Crystal	System	Functional	Remark	Result
the reaction Al(Me-amd)(C2H5)* → Al(C2H5)* + Me-amd* on Al/Ir-terminated IrAl(110)	Me-amd: N,N'-dimethylacetamidinate	rev-vdW-DF2	this method puts whole depositions too far uphill	reaction energy at infinite separation of the adsorbed species -0.02 eV
wz-AlN:Ca,Si with 12.5% Ca and 12.5% Si as percentages of all cation sites	stress-free, one quasi-random Al36Ca6Si6N48 cell, single domain	DFT-HSE06	not checked against measurements	piezoelectric stress constant e33 1.41 C/m2; piezoelectric stress constant e31 -0.52 C/m2; piezoelectric stress constant e15 -0.36 C/m2; effective thin-film piezoelectric coefficient e31,f -1.00 C/m2